Computed values

Ir(111), with a quarter layer of O in fcc hollows (2×2), C atom (in C7H9Ru; bonded to H, 2 C and Ru; one of 4 alike) of the adsorbed product of the step Ru(EtCp)2 → Ru(EtCp)* + EtCp*, coverage 0.98 per nm² by r2SCAN+rVV10 (remark: the product may have lower forms) => d(C–H) 1.08 angstrom, interatomic distance between bonded C atoms 1.43 angstrom, d(C–Ru) 2.20 angstrom, height h above the top non-H atom of the adsorbate-free slab 2.5 angstrom
pristine Ta(110) surface, reaction OMe* + H* → MeOH (ligand's removal by adsorbed hydrogen; following MeOH → OMe* + H*), 1.23 nm² simulation cell by transition-state theory on rev-vdW-DF2//r2SCAN+rVV10 (remark: not checked against measurements; the products lie above the transition state) => common logarithm of the reaction rate constant over the barrier (s⁻¹) at T = 100 °C -19.9, common logarithm of the reaction rate constant over the barrier (s⁻¹) at T = 200 °C -12.8, common logarithm of the reaction rate constant over the barrier (s⁻¹) at T = 300 °C -8.2, common logarithm of the reaction rate constant over the barrier (s⁻¹) at T = 400 °C -5.0
the gas-phase ligand exchange SiH2I2 + Si(CH3)3(N(CH3)2) → SiHI2N(CH3)2 + SiH(CH3)3 by ωB97M-V//ωB97X-D3(BJ) (remark: not checked against measurements) => H(products) − H(reactants) at 298 K -15.6 kJ/mol, molar Gibbs energy change on reaction at 100 °C and a pressure of 1 bar -15.1 kJ/mol, molar Gibbs energy change on reaction at 200 °C and a pressure of 1 bar -14.7 kJ/mol, molar Gibbs energy change on reaction at 300 °C and a pressure of 1 bar -14.3 kJ/mol, molar Gibbs energy change on reaction at 400 °C and a pressure of 1 bar -13.8 kJ/mol
m-HfO₂, Zr_Hf-In_Hf, charge 0, spin 1/2, about C1 symmetry, nucleus: Zr with 7 O at 2.02 to 2.27 Å, part of the defect, 3.87 Å from the atom with the most spin by hybrid DFT (HSE06) (remark: the isotropic part is numerically unsure by about 3 MHz; the isotropic part lacks core polarization) => a_iso(⁹¹Zr) 0.39 MHz
the aqueous cleavage of the Si-O bond of SiF-O at a corner of the cube Si8O12, whose other corners bear H (a cluster model of SiO2) by water, 3 further explicit waters, in pure water, associative path by ωB97M-V/C-PCM//B3LYP-D4 (remark: this method missed its lab check) => complexation free energy at 25 °C (reactant complex minus separated reactants) 28.3 kJ/mol, Gibbs free energy of the intermediate (adduct) relative to the separated reactants at 25 °C 53.9 kJ/mol, G_rel of the second TS (Si–O bond rupture with 2 H transfers, 25 °C, isolated reactants = 0) 70.4 kJ/mol, Gibbs free energy change from the separated reactants to the product complex at 25 °C 18.9 kJ/mol
bulk solid phase of PbF₂ (space group Fm-3m), etch reaction PbF2(s) + 2 H(Me2amd)(g) → Pb(Me2amd)2(g) + 2 HF(g) (Me2amd = N,N'-dimethylacetamidinate) by r2SCAN+rVV10 => overall reaction energy, normalised to the number of atoms removed 3.05 eV
InAs(110) (clean surface), etch step *In + *AsH2 + HBr(g) → *In-Br + AsH3(g) (HBr turning AsH2 into AsH3; once the site has reacted with 2 HBr), lateral cell size: 1.57 nm² by HSE06-D3(BJ)//r2SCAN+rVV10 (remark: not checked against measurements; a higher saddle may lie on the way; a lower path may exist; the saddle covers only a later part of the step; the saddle covers only part of the step) => reverse activation energy relative to the adsorbed products 0.49 eV
the reaction Al(dmap)(CH3)2* → Al(CH3)2* + dmap* on Al/Cu-terminated η2-CuAl(001) (axes b < c < a), dmap: 1-dimethylamino-2-propoxide by optB88-vdW//rev-vdW-DF2 (remark: this method puts whole depositions too far uphill) => reaction energy with each species adsorbed separately 0.29 eV
baddeleyite (O₂Zr), N_O-Cl_O, charge +3, spin 1/2, on the O site with 3 Zr at a mean 2.09 Å and the O site with 3 Zr at a mean 2.09 Å, about C1 symmetry, nucleus: O with 3 Zr at 2.09 to 2.19 Å, 2.68 Å from the atom with the most spin by hybrid DFT (HSE06) => ¹⁷O isotropic hyperfine coupling constant -2.54 MHz, ¹⁷O dipolar hyperfine coupling T (A∥ = a_iso + 2T) -3.61 MHz, nuclear quadrupole coupling constant of ¹⁷O 0.82 MHz, asymmetry of the EFG tensor 0.63, local spin population from Voronoi analysis 0.022 electrons, p-projected spin magnetization within the atom's PAW sphere 0.017 electrons
all-amorphous Al₂O₃-on-InGa₃Zn₂O₈ stack, O atom (bonded to 2 Al at 1.76 to 1.91 Å and 1 In at 2.11 Å; 0.9 Å into the amorphous Al2O3 from the interface) in a stack by HSE06 ΔSCF (remark: atoms' shifts narrowly missed their lab check; one small model of the interface) => O 1s chemical shift from the average binding energy in the bulk-like region of the amorphous Al₂O₃ -0.34 eV
the gas-phase oxidative addition NbHCp2 + H2O → NbH2Cp2(OH) by transition-state theory with Eckart tunneling on PBE0-D3(BJ)//ωB97X-D3(BJ) (remark: the same calculation in ωB97M-V missed its lab check on rates; needs a change of spin, so may be far slower; may be far slower at low pressure) => log₁₀ k∞ at 100 °C (singlet PES, k∞ in cm³ molec⁻¹ s⁻¹) -18.1, log₁₀ k∞ at 200 °C (singlet PES, k∞ in cm³ molec⁻¹ s⁻¹) -17.3, log₁₀ k∞ at 300 °C (singlet PES, k∞ in cm³ molec⁻¹ s⁻¹) -16.8, log₁₀ k∞ at 400 °C (singlet PES, k∞ in cm³ molec⁻¹ s⁻¹) -16.3
intermediate species in the vapor-phase ligand exchange of Ti(CH₃)Cl₃ with Zn(C₂H₅)₂ producing Ti(C₂H₅)Cl₃ and Zn(C₂H₅)(CH₃), singlet, whose only reacting bonds are the old Ti-C and the new Ti-C, off the path by PW6B95-D3(BJ)//ωB97X-D3(BJ) (remark: not checked against measurements) => H_rel (298 K, separated reactants as zero) -48.7 kJ/mol
amorphous 2:3:1 indium-gallium-zinc oxide, O atom (bonded to 2 In and 1 Ga; 2.56 Å from the defect) at an O vacancy with one H 4.2 Å away (charge -1; as H on metal; the missing O was bonded to 2 In and 2 Ga; the metals nearest to the vacant site are In at 1.6 Å, Zn at 1.8 Å, Ga at 1.9 Å, Ga at 3.1 Å and Ga at 3.6 Å) by LAK on r2SCAN geometries (remark: such values missed their lab check; a learned potential made the glass; it may ionize in a larger cell; metals trap two of the electrons, and in HSE06 such forms are almost never as stable as charge +1) => NQCC C_Q for ¹⁷O 4.58 MHz
amorphous ternary oxide containing indium and zinc in a mole ratio of 1 to 5, Zn atom (bonded to 4 O and 1 H; to 4 O without the defect; 1.89 Å from the defect) at an O vacancy with one H 3.5 Å away (charge -1; as H on metal; the missing O was bonded to 1 In and 3 Zn; the metals nearest to the vacant site are In at 1.6 Å, Zn at 1.9 Å, Zn at 2.6 Å, Zn at 2.6 Å and Zn at 3.0 Å) by HSE06 on r2SCAN geometries (remark: such values missed their lab check; a learned potential made the glass; metals trap two of the electrons, and in HSE06 such forms are almost never as stable as charge +1; includes a lasting rearrangement of the glass) => C_Q (e²qQ/h) of ⁶⁷Zn 14.6 MHz
additional indium atom in the amorphous Ni₅₀Ta₅₀ matrix, relaxed from the largest voids, site-averaged by PBEsol on r2SCAN geometries (remark: the same calculation in r2SCAN missed its lab check; a learned potential made the glass; single hops understate the barrier to diffusion) => activation energy of the lowest-barrier elementary jump 1.82 eV
F-43m phase of ZnSe with Cl-for-Se substitution at 6.25% of the Se positions (doping level 1.4×10²¹ cm⁻³), neutral dopants in a periodic supercell, undoped r2SCAN lattice parameters, without SOC by LAK on r2SCAN geometries (remark: the same calculation in HSE06 missed its lab check; the sampled k-points may miss some valleys) => increase in the absorption threshold energy on adding the same number of electrons to the undoped host in jellium 1.370 eV, electron optical mass in the jellium-doped pure host at equal carrier density 0.412 m_0, unscreened plasma frequency of the undoped host with the same number of electrons in a jellium background 2.14 eV
AlN(101̄0) passivated with one NH₂ group on every outermost Al and one H atom on every outermost N, band of the antisymmetric Al-N stretch of NH bonded to three Al (2 modes per cell) at the reacting site after the step N-H* + N-Hf(NH2)3* → (N)2Hf(NH2)2* + NH3 (earlier: HfCl4 binds at N-H and loses Cl as HCl, then NH3 replaces the grafted group's Cl with NH2, releasing HCl (three times)), slab model with a cell area of 0.9 nm² by r2SCAN+rVV10 (remark: not checked against measurements; the product may have lower forms; less sure, as it couples to atoms that were held) => IR band intensity per simulation cell (electric field along the surface normal) 2.3 km/mol
•Si≡(Ge,O,Si) dangling bond near the interface of the HfO₂/SiO₂/Si₀.₅Ge₀.₅(001) stack with the Si₀.₅Ge₀.₅ strained to Si, 0.4 Å into the Si0.5Ge0.5 from interface 4, the lower (001) face of Si0.5Ge0.5 against SiO2, total charge +1, reaction: Si-H → bare Si + H in a nearby bond by DFT (r2SCAN) (remark: one path at one site in one model; the same calculation in HSE06 missed its lab check) => E_‡ relative to the neutral passivated site and a separate hole at the Si₀.₅Ge₀.₅ VBM 3.07 eV, final-state energy relative to the neutral passivated site and a hole at the valence-band top of Si₀.₅Ge₀.₅ 2.20 eV
α-GaN, Mg_Ga-Fe_Ga, charge 0, spin 2, about Cs symmetry, nucleus: Mg with 4 N at 2.02 to 2.14 Å, part of the defect, 3.15 Å from the atom with the most spin by DD-PBE0 on HSE06 geometries (remark: the isotropic part lacks core polarization) => ²⁵Mg isotropic hyperfine coupling constant -0.77 MHz, ²⁵Mg axial hyperfine parameter b (A∥ = a + 2b) -0.12 MHz
Ru(CH2CHCHCH2)(PhEt) adsorbed on Ru(10-15) precovered with 1.2 PhEt per nm², 1.69 nm² cell, PhEt: ethylbenzene by RPBE//rev-vdW-DF2 (remark: the same calculation in rev-vdW-DF2 missed its lab check on clean surfaces; an adsorbate's ring lies on the surface, and has nearly left its metal) => binding energy to the surface (negative if bound) -1.61 eV, E_ads − E_ads(clean surface), positive if weaker 0.14 eV
SiH₃I(ads) → SiH₃(ads) + I(ads) on NiSi(010) (Ni/Si termination, b < a < c) by rev-vdW-DF2 (remark: not checked against measurements; a pose with a barely broken bond is lower) => reaction energy with each species adsorbed separately -0.63 eV
coherent, periodic (001) multilayer of perovskite-phase CaTiO₃ and CaZrO₃, (m, n) = (1, 1) cation planes, stress σ = 0, SG P21, apc ≤ bpc by DFT (LDA) (remark: not checked against measurements; the cell is polar, so this may be a frozen ferroelectric's response) => point-charge polarization with formal ionic charges 4.4 μC/cm²
amorphous Si₂N₂O terminated with 1.7 NH₂, 3.4 OH and 3.4 NH groups per nm², etch step (*NH)2(*O)Si(OH) + HF(g) + NH3(g) → (*NH)2(*O)SiF + H2O(g) + NH3(g) (HF replacing OH, with NH3 as the proton's relay), 1.18 nm² slab cell, reaction at the Si with starting bonds of 1.62 and 1.66 Å to O and 1.70 and 1.73 Å to N, of which the 1.62 Å one is cleaved by HSE06-D3(BJ)//r2SCAN+rVV10 (remark: not checked against measurements; its edge-sharing tetrahedra may be unusually reactive; one patch of a glass that a learned potential made; one site of one small amorphous model; the surface is metastable, as it has a lower form) => reaction energy from separated reactants to separated products -0.24 eV, reaction energy ΔEr (free reactants to adsorbed products, desorption excluded) -0.97 eV, desorption energy E_des of both gas-phase products 0.72 eV
a single Ti adatom on Rh(110) by DFT (PBEsol) (remark: the same calculation in r2SCAN+rVV10 missed its lab check on metal adatoms; one such structure, met by chance) => adsorption energy from the free atom, once it has entered or rearranged the surface -7.708 eV
bare Ni(111), ordered monolayer of the phosphonic acid C8H19O3P (R-PO(OH)2 → RPO3* + H2, R = octyl), 3.21 molecules per nm², 1 per cell by r2SCAN+rVV10 on rev-vdW-DF2 geometries (remark: not checked against measurements; uncertain by about 0.2 μB) => m_spin(coated FM slab) − m_spin(uncoated FM slab) 0.3 μB per molecule
amorphous ternary oxide containing gallium and zinc in a mole ratio of 1 to 5, Zn atom (bonded to 4 O at 1.92 to 2.05 Å) (the higher in coupling of 2 such), undefected host, quenched structure no. 6 by r2SCAN with semicore states (remark: such values missed their lab check; a learned potential made the glass) => C_Q (e²qQ/h) of ⁶⁷Zn 19.6 MHz
amorphous In-Ga-Zn oxide (In:Ga:Zn = 3:1:1), O atom (bonded to 3 In at 2.06 to 2.21 Å), defect-free, quenched sample 8 by r2SCAN with semicore states (remark: such values missed their lab check; a learned potential made the glass) => NQCC C_Q for ¹⁷O 3.37 MHz
hexagonal La₂O₃ (space group P3̄m1, trigonal), Sb_La, charge +1, spin 1/2, about C3v symmetry, nucleus: La with 7 O at 2.40 to 2.75 Å, 5.65 Å from the atom with the most spin, mean of 3 alike by PBEsol on HSE06 geometries (remark: this charge is never the stable one) => local spin population from Voronoi analysis 0.003 electrons
unpassivated GaP(110) surface, etch step PF3(g) → F (on 1 Ga) + PF2 (on 1 P) (PF3 breaking its P-F bond), in-plane supercell area: 1.25 nm2 by ωB97M-V//r2SCAN+rVV10 (remark: not checked against measurements) => adsorption energy E_ads prior to reaction, with negative values for exothermic adsorption -0.45 eV, ΔE from the separated reactants to the product -0.22 eV
reaction ScCp2Cl(g) + 5/2 SiH3N(CH3)2(g) → ScSi(s) + 25/4 C2H4(g) + SiH3Cl(g) + 5/2 HCN(g) + 1/2 SiH4(g) by CCSD(T) with measured sublimation enthalpies and rev-vdW-DF2's formation energy of the solid => enthalpy of reaction at 298 K 7.17 eV
interstitial Mo in organosilicate glass (SiCOH) with CH₂ making up a quarter of the inter-silicon bridges, 0 charge state, average over supercells by HSE06 on r2SCAN geometries (remark: not checked against measurements; the glass is a bond-switching model; a lower path may be missing) => Em for migration 10 Å away from the lowest-energy site 2.46 eV
sapphire (Al₂O₃), Ge_Al-Ge_Al, charge -1, spin 1/2, about C1 symmetry, nucleus: O with 3 Al at 1.85 to 1.98 Å and 1 Ge at 2.14 Å, 2.14 Å from the atom with the most spin by PBEsol on HSE06 geometries (remark: this charge is never the stable one) => ¹⁷O isotropic hyperfine coupling constant -39.6 MHz, ¹⁷O dipolar hyperfine coupling T (A∥ = a_iso + 2T) -8.25 MHz, nuclear quadrupole coupling constant of ¹⁷O 2.14 MHz, local spin population from Voronoi analysis 0.053 electrons